Simulation summary

We ran r2SCAN on HSE06 geometries on a Pd(Al) center in AlN (charge -1, spin 1, about Cs symmetry, nucleus: Al with 4 N at 1.85 to 1.91 Å, 3.09 Å from the atom with the most spin, mean of 2 alike) and found that its ²⁷Al CQ is -4.40 MHz and its local spin population from Voronoi analysis is 0.003 electrons.
When an Ag(Al) center in alpha-Al2O3 (charge -1, spin 1/2, about C1 symmetry, nucleus: Al with 6 O at 1.82 to 2.01 Å, 2.83 Å from the atom with the most spin) is calculated with PBEsol on HSE06 geometries, the ²⁷Al CQ is 1.87 MHz and the local spin population from Voronoi analysis is -0.002 electrons.